Simulation summary

| Compound | Symmetry | System | Theory | Remark | Result | experiment |
|---|---|---|---|---|---|---|
| luzonite-type In3GaAs4 | P-43m | Cd interstitial (Cd(i)) | a hydrogen-like model (on r²SCAN+rVV10's band mass) | a hydrogen-like estimate | E_C − E_D 0.00 eV; energy separation between the deepest defect level and the nearest band edge 0.01 eV | - |
| Ti5Cu3 | P4/mmm | - | a learned potential, on slabs that it relaxed and DFT didn't | - | average surface energy of the equilibrium crystal shape from slabs relaxed with a machine-learned potential rather than DFT 2.24 J m-2; Wulff area fraction of the main facet family from slabs relaxed with a machine-learning potential but not with DFT 30 %; flatness of the equilibrium crystal shape from slabs relaxed with a machine-learning potential rather than DFT 1.101; elongation of the Wulff polyhedron based on surface slabs relaxed by a machine-learned force field instead of DFT 1; Wulff shape sphericity (MLIP-relaxed slabs, no DFT relaxation) 0.97 | - |
| CsGdZnTe3 | Cmcm | - | HSE06 hybrid DFT | - | computed bandgap 2.0 eV | band gap = 2.12 eV (orthorhombic, approximate) |
| Ag6SiO4(SO4) | I41/amd | (100) surface | r2SCAN meta-GGA | - | surface energy σ 0.5 J m-2 | - |
| Ge4Se9 | Pca21 | substitutional Be on the Ge site (Be(Ge)) | r²SCAN+rVV10, against HSE06's band edges | - | acceptor charge transition level referenced to the VBM 1.18 eV; energy separation between the deepest defect level and the nearest band edge 1.10 eV; defect luminescence band maximum 0.39 eV; classical capture barrier 0.05 eV | - |
| YWN2 | Pnma | - | r2SCAN meta-GGA | - | elongation of the Wulff shape 1.07; equilibrium morphology flatness 1.094; percentage of total facet area from the dominant form in the equilibrium morphology 19 %; weighted surface energy γ̄ (Wulff shape) 1.89 J m-2; 5 nm particle formation energy -1.080 eV per atom; particle sphericity from the Wulff construction 0.95 | - |
| L12 titanium trialuminide | - | O interstitial (O(i)) | r2SCAN meta-GGA | - | O–host binding energy for a single guest atom 2.82 eV; ΔV_rel(O_i) 11.7 Å^3; M_tot(host cell + one O atom) − M_tot(host cell) 0.00 μB | - |
| Be2Si2AsP3 | C2 | interstitial Cu | the study of a defect (r²SCAN, against HSE06's band edges) | - | defect formation energy at mid-gap under the most favorable growth conditions 1.59 eV; interstitial E_f at E_F = E_g/2 (elemental chemical potential) 1.59 eV | - |
| LaCu4AsP2 | P4/nmm | - | r2SCAN meta-GGA | - | shear elastic modulus 57 GPa; modulus of elasticity 146 GPa | - |
| BaTb2O4 | Pnma | - | r2SCAN meta-GGA | - | ΔH_f -3.6 eV per atom | - |
| MgAuZn | Cmcm | - | r²SCAN+rVV10, for its lowest face | - | E_surf 1.01 J m-2; WF 4.08 eV | - |
| VTe2I2 | C2/m | (0 0 1) surface | r²SCAN+D4 | - | E_vac − E_VBM 5.3 eV | - |
| MgZnSn2As4 | I-4 | (1 1 6) surface | r²SCAN+rVV10 | - | surface energy σ 0.8 J m-2 | - |
| Lu3HgN | Pm-3m | - | r2SCAN meta-GGA | - | mean atomic volume 20 Å³/atom | - |
| Y3Si3O10F | P21/c | - | r2SCAN meta-GGA | - | ΔH_f -3.6 eV per atom | - |
| MgFeTi(PO4)3 | R3c | (10-14) surface | r²SCAN+U | - | surface energy σ 0.7 J m-2 | - |